GaAlO3 (space group R3, No. 146) by GGA-PBE (remark: doubtful: it includes the strain energy of another functional's geometry) => energy relative to the R32 order with 71% unlike pairs -5.444 meV/atom